Computed values

1. MgPd2In (P4/mmm): r2SCAN meta-GGA calculated density 8.783 g/cm^3, avg. NN distance rNN 2.786 angstrom, mean nearest-neighbour (NN) distance of palladium for a coordination number of 12 2.918 angstrom, mean nearest-neighbour (NN) distance of magnesium for a coordination number of 12 2.918 angstrom
2. FrCsH2O2 (Cm): HSE06 hybrid DFT calculated density 5.353 g/cm^3, avg. NN distance rNN 1.664 angstrom, mean nearest-neighbour (NN) distance of francium for a coordination number of 11 3.251 angstrom, mean nearest-neighbour (NN) distance of cesium for a coordination number of 11 3.247 angstrom
3. Ag4GeSb3 (Pm-3m): r2SCAN meta-GGA calculated density 7.910 g/cm^3, avg. NN distance rNN 2.836 angstrom, unit-cell parameter a 5.672 angstrom, mean nearest-neighbour (NN) distance of silver for a coordination number of 6 2.836 angstrom
4. HfZrTiVTe8 (Cm): r²SCAN+D3(BJ) calculated density 6.771 g/cm^3, avg. NN distance rNN 2.811 angstrom, unit-cell parameter a 27.13 angstrom, cell length b 3.853 angstrom, lattice parameter c 6.728 angstrom, angle between the a and c axes of the conventional cell 104.4 °
5. CoPd3PtNi4 (Fmm2): r2SCAN meta-GGA calculated density 11.60 g/cm^3, avg. NN distance rNN 2.553 angstrom, unit-cell parameter a 3.685 angstrom, cell length b 11.20 angstrom, lattice parameter c 11.21 angstrom, mean nearest-neighbour (NN) distance of platinum for a coordination number of 12 2.638 angstrom
6. MoWCo3Pt4 (Cm): DFT (PBEsol) calculated density 16.93 g/cm^3, avg. NN distance rNN 2.566 angstrom, unit-cell parameter a 8.589 angstrom, cell length b 3.768 angstrom, lattice parameter c 7.960 angstrom, angle between the a and c axes of the conventional cell 109.6 °
7. MgCu2SiTeS3 (Pmn2_1): HSE06 hybrid DFT calculated density 4.024 g/cm^3, avg. NN distance rNN 2.276 angstrom, unit-cell parameter a 7.821 angstrom, cell length b 6.536 angstrom, lattice parameter c 6.510 angstrom, mean nearest-neighbour (NN) distance of sulfur for a coordination number of 4 2.331 angstrom
8. Sr2CuAu3Sn4 (P1): r2SCAN meta-GGA calculated density 8.766 g/cm^3, avg. NN distance rNN 2.820 angstrom, unit-cell parameter a 6.131 angstrom, cell length b 6.619 angstrom, lattice parameter c 6.802 angstrom, mean nearest-neighbour (NN) distance of copper for a coordination number of 6 2.704 angstrom